Calculated properties

DFT-HSE06 run on Ni on Mo's site in free-standing monolayer 2H-MoSe2 (remark: such sites, shapes and spins missed their lab check) finished: shortest Ni–Se bond length, charge state +1 = 2.32 Å, Bader charge on Ni (q = +1) = 0.33 e, shortest Ni–Se bond length, charge state 0 = 2.31 Å, Bader charge on Ni (q = 0) = 0.35 e, shortest Ni–Se bond length, charge state -1 = 2.52 Å, Bader charge on Ni (q = -1) = 0.61 e
DFT-HSE06 run on 2H-tungsten diselenide, substitutional nickel on the tungsten site (NiW) finished: d_min(Ni–Se), q = +1 = 2.31 Å, off-center displacement of Ni (charge state +1) = 0.57 Å, d_min(Ni–Se), q = 0 = 2.30 Å, off-center displacement of Ni (charge state 0) = 0.61 Å, d_min(Ni–Se), q = -1 = 2.30 Å, off-center displacement of Ni (charge state -1) = 0.62 Å
DFT-HSE06 run on GeAsSe (Pnna), interstitial Ni finished: d_min(Ni–Se), q = +2 = 2.44 Å, d_min(Ni–As), q = +1 = 2.36 Å, d_min(Ni–Ge), q = 0 = 2.27 Å
DD-RSH-CAM run on As2Se3 (arsenic selenide) (No. 12), nickel interstitial defect (Ni_i) (remark: this charge state isn't settled) finished: d_min(Ni–Se), q = +2 = 2.59 Å
DD-RSH-CAM run on zinc-blende ZnSe, substitutional nickel on the zinc site (NiZn) finished: d_min(Ni–Se), q = 0 = 2.47 Å, off-center displacement of Ni (charge state 0) = 0.09 Å